Simulation summary

Sr2VO(PO4)2 (Cc)
functional: HSE06
computed least direct gap: 2.98 eV

TlBa2CuHgO5 (I4mm)
functional: HSE06
computed least direct gap: 0.80 eV

NaAc2OsO6 (P21/c)
functional: HSE06
computed least direct gap: 2.56 eV

Ra2AlAmO5 (P21)
functional: r²SCAN
computed least direct gap: 0.69 eV
computed band gap with spin-orbit coupling: 0.40 eV

tetragonal K2BaNb2O7 (I4/mmm, #139)
functional: HSE06
computed least direct gap: 3.23 eV
computed band gap with spin-orbit coupling: 2.86 eV

tetragonal Cs2Cd2AsP (P4mm, #99)
functional: HSE06
computed least direct gap: 1.00 eV
computed band gap with spin-orbit coupling: 0.87 eV

orthorhombic Rb2CoMnS4 (Fddd, #70)
functional: HSE06
computed least direct gap: 0.87 eV

monoclinic RbNbCl6 (C2/c, #15)
functional: HSE06
computed least direct gap: 3.31 eV
computed band gap with spin-orbit coupling: 3.29 eV